First-principles data

formula, space group, system, theory, maximum change in position of a host atom [angstrom]
triclinic Sn3Ge4Si3, P1, "neutral Ge vacancy (VGe) (next to 2 Ge, 1 Si and 1 Sn), 30-atom cell", DFT (r2SCAN), 2.089